Calculated properties

| Compound | Symmetry | System | Method | E_form [eV] |
|---|---|---|---|---|
| L12-ordered Mn3Ir | - | neutral Ir vacancy (V_{Ir}), Ir-rich growth conditions | r2SCAN | 2.99 |
| ZrNiH3 | Cmcm | neutral Ni vacancy, Ni-rich | r2SCAN | 1.14 |
| molybdenum diphosphide (MoP2) | Cmc21, no. 36 | neutral P vacancy (V_{P}), 4a site (0, 0.3, 0.2), P-rich conditions | r2SCAN | 3.11 |
| beta′-molybdic oxide | P21/c, no. 14 | neutral Mo vacancy (V_{Mo}), lattice site 4e, (x, y, z) = (0.46, 0.53, 0.71), at the Mo-rich chemical potential | r2SCAN | 11.49 |